ωB97M-V//ωB97X-D3(BJ) predicts that the gas-phase dissociative electron attachment e⁻ + WMe5 → WMe4⁻ + CH3 (remark: not checked against measurements) has a thermochemical threshold energy at 0 K of 1.55 eV. ωB97M-V/C-PCM//B3LYP-D4 predicts that the cleavage of the Si–Ge bond by aqueous HF2⁻ in the SiH(GeH3)F-GeH3 cluster model of SiGe (3 additional explicit water molecules, 1 M etchant, associative mechanism) (remark: this method missed its lab check; the change with temperature is unreliable; rough, as its top isn't a saddle; B3LYP-D4 and ωB97M-V disagree, so the saddle may be misplaced; ωB97M-V's barriers for Ge and SiGe are far above those from measured etch rates) has a log10 of the Eyring rate per bond in s⁻¹ (80 °C, 1 mol/L of etchant) of 4.1. scalar-relativistic r2SCAN gives an isolated system of one neutral chlorine atom and one neutral iodine atom (different orbitals for different spins, lowest state found) a net number of unpaired spins (0.25 Å apart) of 2, a net number of unpaired spins (0.35 Å apart) of 2, a net number of unpaired spins (0.4 Å apart) of 2, a net number of unpaired spins (0.45 Å apart) of 2, a net number of unpaired spins (0.5 Å apart) of 2 and a net number of unpaired spins (0.6 Å apart) of 4. r2SCAN+rVV10 gives tetragonal (P42/nmc) HfO2 with Sc on 3.12% of the cation sites and F on 1.56% of the anion sites (stress-free, one quasi-random Hf31ScO63F cell) (remark: not checked against measurements) a mean optical permittivity of 4.73. r2SCAN-D4/SMD//B3LYP-D4 predicts that the aqueous cleavage of the Ge-Ge bond of Ge(GeH3)F2-GeH3 (a cluster model of germanium) by water (3 further explicit waters, in pure water, direct path with no adduct) (remark: this method missed its lab check; ωB97M-V's barriers for Ge and SiGe are far above those from measured etch rates) has a Gibbs energy barrier at 25 °C (largest rise from the reactants or any minimum reached first) of 133.4 kJ/mol and a log10 of the Eyring rate per bond in s⁻¹ (25 °C, in pure water) of -10.6. CCSD(T)//ωB97X-D3(BJ) predicts that the dissociative attachment process e + WCl2 → Cl + WCl⁻ in the gas phase (remark: not checked against measurements; a ground state's spin is unsure) has a thermochemical threshold energy at 0 K of 2.81 eV. r2SCAN+rVV10 gives the reaction Si-O + H2O → Si-OH + H-O of one molecule with one Si-O bond in OSG (SiCOH) with one methyl group per three Si atoms (modeled as Si30C10O55H30) (at a typical Si–O–Si linkage of 132°, breaking bond 1.62 Å, target Si bonded to 4 O, leaving O to 2 Si) (remark: this method missed its lab check on reaction energies; the glass is a bond-switching model) a free energy of reaction (each gas at 1 bar, 25 °C) of 0.65 eV, a free energy of reaction (each gas at 1 bar, 400 °C) of 1.26 eV and a free energy of reaction (each gas at 1 bar, 900 °C) of 2.02 eV. ωB97M-V//ωB97X-D3(BJ) gives gaseous TiCpH2⁺ (rearranged, cation of: (cyclopentadienyl)dihydridotitanium) a ground-state spin multiplicity of 3. ωB97M-V//PBE0-D3(BJ) predicts that gaseous Fe(PF3)3 has an energy of the broken-symmetry singlet relative to the triplet of 64.8 kJ/mol. HSE06+rVV10 on r2SCAN+rVV10 geometries predicts that one Fe atom on substrate-free graphene with a V_6 hole (one C6 ring removed) and one H attached to each of its 6 rim atoms (remark: not checked against measurements; a lower path may be missing) has a barrier to pass through the sheet from where it lands of 1.41 eV. HSE gives a-InAlZnO_x (In:Al:Zn = 3:1:2) (remark: a learned potential made the glass; not checked against measurements) a share of the lowest empty state on In of 32 %, a share of the lowest empty state on Al of 3 %, a share of the lowest empty state on Zn of 14 % and a share of the lowest empty state on O of 51 %. scalar-relativistic ωB97M-V predicts that an isolated pair of neutral Zr and Sn atoms (lowest electronic state found, spin-unrestricted) (remark: unlike r2SCAN's) has a net number of unpaired spins (0.45 Å apart) of 2, a net number of unpaired spins (2.2 Å apart) of 0.00 and a net number of unpaired spins (2.4 Å apart) of 2. r²SCAN gives Au on In's site in zinc-blende InP [F-43m] (neutral, 2 unpaired electrons) a displacement of Au from the lattice site of 0.10 Å. PBE0-D3(BJ) gives the gas-phase reaction ZnH(NEtMe) → Zn + HNEtMe (remark: not checked against measurements) an activation enthalpy at 298 K (one step) of 235.7 kJ/mol and an activation entropy at 298 K and 1 bar (one step) of 4 J/(mol K). ωB97M-V//ωB97X-D3(BJ) predicts that the gas-phase dissociative electron attachment e⁻ + W(CO)4(SMe2) → W(CO)4⁻ + Me2S (remark: not checked against measurements) has a thermochemical threshold energy at 0 K of -0.18 eV. PBEsol ΔSCF on r2SCAN+rVV10 geometries predicts that a C atom (bonded to 3 H and O) of intact adsorbed MeOH on a-HfO2 with OH coverage of 6.7 nm⁻² (surface coverage 0.84 nm⁻²) (remark: its lab check passed, but had no case like this; one small patch, and a learned potential made the glass) has a core-level C 1s binding energy (from the vacuum level of the adsorbate-free surface, calibrated to one measured line) of 291.12 eV. harmonic transition-state theory on optB88-vdW//rev-vdW-DF2 predicts that the reaction Mo(N(CH3)2)2* + O* → Mo(CH3NCH2)(N(CH3)2)* + OH* on Mo(110) (remark: the same calculation in rev-vdW-DF2 missed its lab check on barriers) has a log10 of the forward rate constant in s⁻¹ (200 °C, per site at unit coverages) of -3.4, a log10 of the forward rate constant in s⁻¹ (300 °C, per site at unit coverages) of -0.6, a log10 of the forward rate constant in s⁻¹ (400 °C, per site at unit coverages) of 1.3 and a log10 of the backward rate constant in s⁻¹ (300 °C, per site at unit coverages) of 3.4. HISS gives ordinary Ga–O bond in the vicinity of the interface of amorphous Al2O3 on amorphous In3GaZn2O8 (0.4 Å into the amorphous Al2O3 from interface 1, total charge 0, reaction: Ga-O + H2O → Ga-OH + H-O) (remark: one path at one site in one model; not checked against measurements) a forward barrier of 0.81 eV. DD-PBE0 on HSE06 geometries gives H_i-H_i in m-ZrO2 (charge +1, spin 1/2, about C1 symmetry, nucleus: Zr with 7 O at 2.04 to 2.32 Å, 4.0 Å from the atom with the most spin) (remark: hardly checked against measurements for such a metal; this charge is never the stable one; much of the isotropic part may be the PAW potential's error; the isotropic part is numerically unsure by about 3 MHz; the orbital term is left out, and may be large; the isotropic part lacks core polarization) an isotropic ⁹¹Zr hyperfine coupling a of 6.15 MHz. r2SCAN+rVV10//rev-vdW-DF2 gives N2 adsorbed on the Si-terminated NiSi2(111) surface (remark: the same calculation in rev-vdW-DF2 missed its lab check) an adsorption energy (negative if bound) of -0.10 eV and a formation energy (against NH3(g) and H2(g)) of 1.89 eV. r2SCAN-D4//ωB97X-D3(BJ) predicts that the gas-phase DEA channel RuCl2(CO)4 + e⁻ → RuCl2(CO)3⁻ + CO (remark: not checked against measurements) has a thermochemical threshold energy at 0 K of -1.71 eV. PW6B95-D3(BJ)//ωB97X-D3(BJ) predicts that the gas-phase reaction between RuF5 and SiCl3 yielding RuF4 and SiCl3F by abstraction (remark: the same calculation in ωB97M-V missed its lab check on transition metals' reaction enthalpies) has a reaction enthalpy at 298 K of -382.3 kJ/mol. transition-state theory on r2SCAN+rVV10 predicts that the reaction HfCl4 → HfCl3* + Cl* at a full inhibitor layer of ethanol (bound by EtOH → C2H5O* + ½ H2; 5.7 per nm²) on clean (0001) facet of Ru (1.57 nm² periodic slab, gas held at 10 Pa) (remark: not checked against measurements; a higher saddle may lie on the way; from a constrained structure, not a true saddle; the inhibitors move aside, over an unknown barrier; the top may be a constrained point on the way into the layer; with estimated vibrations) has a log10 of the net rate per site in s⁻¹, ignoring competing reactions (150 °C) of -3.7, a log10 of the net rate per site in s⁻¹, ignoring competing reactions (250 °C) of -3.2 and a log10 of the net rate per site in s⁻¹, ignoring competing reactions (350 °C) of -2.7. r²SCAN predicts that a Ga atom (bonded to 4 O; 2.79 Å from the defect) at an O vacancy (charge +2; the missing O was bonded to 1 In, 1 Ga and 1 Zn; nearest metals In at 2.2 Å, Zn at 2.7 Å, Ga at 2.8 Å, Zn at 3.0 Å and Zn at 3.2 Å) in low-density amorphous InGaZnO4 (5.24 g/cm³) (remark: not checked against measurements; a learned potential made the glass; without the cell's charged background, about 0.2 eV higher per unit of positive charge; with the core hole its sign may differ) has an initial-state Ga 1s binding-energy shift (relative to its element's mean in the defect-free film) of 0.78 eV and an initial-state Ga 1s binding-energy shift (relative to the same atom without the defect) of 0.69 eV.